Simulation summary

* Ba2CuO2I2 (space group I4/mmm): r2SCAN+rVV10 energy above hull 54 meV/atom, cohesive energy 4.42 eV/atom, density 5.88 g/cm³, formation energy with spin-orbit coupling -1.958 eV/atom